the gas-phase dissociation FeI(CO)2⁻ → Fe(CO)2⁻ + I
functional: ωB97M-V//ωB97X-D3(BJ)
remark: not checked against measurements; unsure, as CCSD(T) disagrees; spin-contaminated; a ground state's spin is unsure
D(0 K): 4.10 eV

gaseous AlH(NMe2), name: (dimethylamido)hydridoaluminium
functional: PBE0-D3(BJ)//ωB97X-D3(BJ)
remark: not checked against measurements
IP_vert: 7.61 eV
ionization energy (adiabatic): 6.76 eV
vertical electron affinity (VEA): 0.59 eV
EA_ad: 0.98 eV
E(neutral) − E(anion) at the anion's equilibrium geometry: 1.23 eV

monoclinic HfO2 [P21/c], Si on O's site, on the 4e site with 3 Hf + 1 O neighbours at a mean 2.19 Å
functional: r²SCAN with HSE06 band edges
remark: the host's gap may be too narrow; the carriers probably lie mostly on the host's atoms
trap level E_t − E_v (0/2-): 4.65 eV
trap depth E_c − E_t (0/2-): 1.03 eV

AlClF* → AlF* + Cl* on Al/Co-terminated CoAl(110)
functional: RPBE//rev-vdW-DF2
remark: this method puts whole depositions too far uphill
ΔE_r (each adsorbed species calculated separately): -0.18 eV

Mo(NtBu)2(NMe2)2 adsorbed on amorphous SiO2 with 2.1 OSiMe3 and 2.1 OH per nm², coverage 0.69 per nm², intact
functional: r²SCAN+rVV10
remark: not checked against measurements; one small patch, and a learned potential made the glass; the surface is metastable, as it has a lower form
energy of adsorption, negative when adsorption is favorable: -0.99 eV

reaction Ir(hfac)(CO)* → Ir(hfac)* + CO* on Ir(111), hfac: hexafluoroacetylacetonate
functional: optB88-vdW//rev-vdW-DF2
remark: this method puts whole depositions too far uphill
ΔE_r (each adsorbed species calculated separately): -0.07 eV

P42/nmc HfO2 with 50 cation% Zr layered plane by plane into adjacent cation planes normal to the polar phase's c-axis, variable-cell relaxation to zero stress, Hf16Zr16O64 supercell
functional: LDA
pseudocubic lattice parameter, shortest axis: 5.017 Å
intermediate pseudocubic lattice constant: 5.017 Å
pseudocubic long-axis length: 5.107 Å

cubic boron arsenide [F-43m], interstitial Li, q = +1, no scattering by free electrons or holes
functional: PBEsol (partly with r²SCAN force constants) + T-matrix and Boltzmann transport
remark: the same calculation in r2SCAN missed its lab check on dopants that give free carriers
lattice thermal conductivity κ_L (300 K, 1e17 defects/cm³): 1250 W/m-K
lattice thermal conductivity κ_L (300 K, 1e18 defects/cm³): 1180 W/m-K
lattice thermal conductivity at 300 K for a defect concentration of 1 × 10¹⁹ cm⁻³: 813 W/m-K
lattice thermal conductivity at 300 K for a defect concentration of 1 × 10²⁰ cm⁻³: 307 W/m-K
k_L (300 K, defect conc. 1e21 cm⁻³): 116 W/m-K

a shorted capacitor of polar (Pca21) Hf0.5Zr0.5O2 (111) between Ru(0001) electrodes, 6 cation planes thick, ordered alloy, hcp Ru strained to fit the film, abrupt single-domain model, polarization counted from cubic fluorite, with 1/2 F added for each outermost cation at its top interface, polarized toward the top interface, planes counted from the interface that the polarization points away from
functional: r²SCAN+rVV10
remark: not checked against measurements
DOS(E_F) of cation plane 1: 0.084 per eV per cation
DOS(E_F) of cation plane 2: 0.0049 per eV per cation
DOS(E_F) of cation plane 3: 0.00023 per eV per cation
DOS(E_F) of cation plane 4: 0.00018 per eV per cation
DOS(E_F) of cation plane 5: 0.0036 per eV per cation
DOS(E_F) of cation plane 6: 0.079 per eV per cation

the transition state of the gas-phase silylation Ir(acac)(cod) + Si2H6 → Ir(SiH3)(cod) + SiH3OC(CH3)(CHC(CH3)(O)), singlet path, step 1 of 2; acac: acetylacetonate, cod: 1,5-cyclooctadiene
functional: ωB97X-D3(BJ)
abs(ν_imag): 151 cm-1
additional inter-reactant Ir–Si bond distance: 3.04 Å
MBO of the extra Ir–Si bond between the two reactants: 0.13
sum of Hirshfeld charges on the atoms of the first reactant: 0.13 e

Si [Fd-3m], interstitial Cu at the 90° Shockley partial, Burgers vector 1/6⟨112⟩, line along ⟨110⟩, glide plane (111), core structure: glide set, with the double-period reconstruction, one defect per 15.4 Å of line
functional: dielectric-dependent r²SCAN hybrid on r²SCAN geometries
remark: the same calculation in r2SCAN missed its lab check
defect–dislocation interaction energy at defect charge q = +1, with attraction counted as positive: 0.38 eV

V_O near the a-HfO2/a-In3GaZn2O8 interface, distance to interface 1 = 4.0 Å, in a-In3GaZn2O8, nearest neighbors 3 × In, 1 × Zn
functional: r2SCAN
remark: one site in one model; one charge is only metastable; the glass itself may hold the carrier; the defect moves or rebonds away from this site; not converged with the cell's size; a lower structure may be missing; the same calculation in HSE06 missed its lab check
(+2/0) charge transition level above the a-In3GaZn2O8 VBM: 1.57 eV

InMe3/Cu(111) adsorption system with no coadsorbates, associative (non-dissociative) adsorption at 1.14 nm⁻²
functional: rev-vdW-DF2
remark: at best metastable, as a reacted form is lower in r2SCAN+rVV10
shortest In(adsorbate)-Cu(surface) bond length: 2.88 Å

neutral K atom interacting with a neutral Mo atom in vacuum, lowest state found, head-on (180° c.m. scattering), c.m. energies
functional: scalar-relativistic CCSD(T)
remark: not checked against measurements; less sure, as one determinant describes the pair poorly
minimum interatomic separation R_min in a collision at 1 eV: 2.283 Å
minimum interatomic separation R_min in a collision at 3 eV: 2.008 Å

gaseous SnMe2Br2⁺, doublet, cation of: dibromodimethyltin
functional: ωB97X-D3(BJ)
energy of zero-point vibrations: 2.035 eV

amorphous In-Ga-Zn oxide (In:Ga:Zn = 4:2:3), In atom (bonded to 6 O at 2.08 to 2.26 Å), defect-free, quenched sample 4
functional: LAK on r²SCAN geometries
remark: such values missed their lab check, which had only other elements; a learned potential made the glass
¹¹⁵In nuclear quadrupole coupling constant (C_Q): -153 MHz

Ru(0001) + 15.9 S/nm² (adsorbed on the bare surface), 0.76 nm² supercell
functional: r²SCAN+rVV10
remark: a rebuilt layer, which a real surface needn't reach; from a provisional projection
bond-averaged S-Ru ICOHP for added S atoms with Ru coordination number 3: -3.51 eV
average S–Ru ICOBI of added S atoms coordinated to 3 Ru: 0.60

oxygen vacancy defect in an amorphous Al2O3 capacitor with top and bottom Ru(0001) electrodes, 2.1 Å from the terminating plane of the electrode at interface 1, local bonding 2 Al + 1 Ru, density per area 10.5×10¹³ cm⁻²
functional: LAK
remark: one site in one model
electrons donated by the defect to the electrode (Bader): 1.20

adlayer of Cp on Mo/N-terminated β-Mo2N(001), supercell area of 1.08 nm²
functional: optB88-vdW//rev-vdW-DF2
remark: not checked against measurements; a forced packing, past saturation; the program warned about an electronic state
average formation energy per adsorbate with respect to CH4 and H2 gases, 5.6 adsorbates/nm²: 5.34 eV

Al-doped InGaZnO4 (R3m, 25% of Zn sites substituted, 3.1×10²¹ cm⁻³), crystal with separate Ga and Zn layers, neutral dopants in a periodic supercell, undoped r2SCAN lattice parameters, without SOC
functional: LAK on r²SCAN geometries
remark: not checked against measurements
M_rms·V_cell for dopant scattering of electrons (q = 1.12 Å⁻¹, states 2.69 eV from E_c): 6 eV Å³

gaseous SbOF2⁺, triplet, cation of: difluorooxoantimony
functional: B2GP-PLYP-D3(BJ)//ωB97X-D3(BJ)
remark: a ground state's spin is unsure
singlet–triplet splitting ΔE_ST (singlet minus triplet, no ZPE): -0.13 eV

Σ11 (113)[1-10] symmetric tilt grain boundary in rock-salt TaC
functional: r²SCAN + Landauer transport
remark: this method missed its lab check on pure metals' clean boundaries
area-specific resistance: 0.924 fΩ m²
R̄: 49.7 %
Landauer G/A: 0.5374 ×10¹⁵ S/m²

polar orthorhombic ZrO2 (space group Pca2_1) with 12.5% of the cations replaced by La and 6.25% of the anions replaced by F, fully relaxed, one Zr28La4O60F4 SQS, uniform shift-across (SA) switching path through Pbcm, O passing through the cation planes
functional: r2SCAN
remark: the same calculation in r2SCAN+rVV10 missed its lab check; real films switch at far lower fields
theoretical intrinsic coercivity from the steepest slope of the polarization-reversal path, forward: 14.6 MV/cm
intrinsic coercive field from the maximum slope of the switching path, backward: 13.1 MV/cm

(0001) face of beta-Si3N4 carrying 6.0 NH2 sites and 6.0 NH sites per nm², band of the antisymmetric N-H stretch of hydrogen-bonded NH2 bonded to Si (one mode per cell) at the reacting site after the step N-H* + HfCp(NMe2)3 → N-Hf(C5H5)(NMe2)2* + HNMe2, 1.5 nm² surface cell
functional: r²SCAN+rVV10
remark: not checked against measurements; the product may have lower forms
infrared band strength per cell for out-of-plane polarisation: 23 km/mol

melt-quenched amorphous InGaZnO4 (quench rate 270 K/ps), O atom (bonded to 1 In and 2 Ga; to 2 In and 1 Ga without the defect; 2.48 Å from the defect) at an O vacancy holding two H (charge +2; as one H on metal and a hydroxyl; the missing O was bonded to 1 In, 1 Ga and 2 Zn; nearest metals Ga at 1.8 Å, Zn at 2.1 Å, In at 2.3 Å, Zn at 2.5 Å and Zn at 3.3 Å)
functional: HSE06 on r²SCAN geometries
remark: such values missed their lab check; a learned potential made the glass
¹⁷O C_Q: 4.83 MHz

gas-phase dissociative ionization e⁻ + Zr(NEt2)4 → Zr(NEt2)3 + NEt2⁺ (rearranged) + 2 e⁻
functional: r²SCAN-D4//ωB97X-D3(BJ)
remark: not checked against measurements
thermodynamic threshold energy at 0 K: 8.72 eV

polar orthorhombic (Pca21) HfO2 with Mg on 3.12% of the cation sites and compensating vacancies on 1.56% of the O sites, (001) film, +1% biaxial strain, Hf31MgO63 SQS cell, homogeneous polarization switching via the tetragonal phase
functional: PBEsol
remark: the same calculation in r2SCAN+rVV10 missed its lab check; the tetragonal structure is distorted; real films switch at far lower fields
theoretical intrinsic coercivity from the steepest slope of the polarization-reversal path, forward: 17.1 MV/cm
intrinsic coercive field from the maximum slope of the switching path, backward: 13.5 MV/cm

rock salt AlN with Ca on 4.17% of the cation sites and Hf on 4.17% of the cation sites, stress-free, one quasi-random Al44Ca2Hf2N48 cell
functional: HSE06 on r²SCAN+rVV10 geometries
remark: the same calculation in r2SCAN+rVV10 missed its lab check
relative energy with respect to the wurtzite phase: 289.0 meV per formula unit

aqueous oxidation of the Si-Si bond of Si(OH)3-SiH3 (a cluster model of silicon) by peracetic acid with HF, 3 extra explicit H2O, preassociated etchant at 1 mol/L, multistep oxidation
functional: ωB97M-V/SMD//B3LYP-D4
remark: this method missed its lab check
gas-phase electronic contribution to the activation free energy at 25 °C: 0.1 kJ/mol
ΔΔG‡_solv (continuum model, 25 °C): 20.2 kJ/mol
ΔZPE term of the free-energy barrier ΔG‡ at 25 °C: 3.7 kJ/mol
ΔH‡_thermal (25 °C, excl. ZPE): -4.2 kJ/mol
entropic component of the activation free energy (−TΔS, 25 °C): 61.8 kJ/mol

gaseous GeFI2, name: fluorodiiodogermyl radical
functional: PBE0-D3(BJ)//ωB97X-D3(BJ)
remark: not checked against measurements
IP_vert: 8.85 eV
ionization energy (adiabatic): 8.11 eV
EA_ad: 3.68 eV

lutetium tritelluride (LuTe3) [Cmcm], r²SCAN meta-GGA geometry, axes labelled b, c, a from longest to shortest
functional: PBEsol
remark: without dispersion, so weakly bound layers or chains may lie too far apart
areal ballistic conductance for transport normal to the (001) plane: 0.506 ×10¹⁵ S/m²
areal ballistic conductance for transport normal to the (100) plane: 0.505 ×10¹⁵ S/m²
areal ballistic conductance for transport normal to the (010) plane: 0.0225 ×10¹⁵ S/m²
areal ballistic conductance for transport normal to the (110) plane: 0.499 ×10¹⁵ S/m²
areal ballistic conductance for transport normal to the (101) plane: 0.427 ×10¹⁵ S/m²
areal ballistic conductance for transport normal to the (011) plane: 0.499 ×10¹⁵ S/m²

amorphous In-Ga-Zn oxide (In:Ga:Zn = 5:1:6), O atom (bonded to 1 Ga and 3 Zn; 3.02 Å from the defect) at interstitial H (charge -1; as a hydroxyl; nearest metals Zn at 2.4 Å, Ga at 2.5 Å, Zn at 2.6 Å, In at 2.8 Å and In at 3.0 Å)
functional: r2SCAN
remark: not checked against measurements; a learned potential made the glass; it may ionize in a larger cell; metals trap two of the electrons, and in HSE06 such forms are almost never as stable as charge +1; without the cell's charged background, about 0.2 eV higher per unit of positive charge; with the core hole its sign may differ
O 1s binding energy shift in the initial-state approximation, relative to the O mean in the pristine film: 0.02 eV
initial-state contribution to the O 1s binding energy shift, referenced to the same atom with no defect present: -0.26 eV